Simulation summary

Hf₉Mg₆N₁₆ [I4̄2m, No. 121] was studied in HSE06 hybrid DFT, where its computed band gap equals 1.74 eV.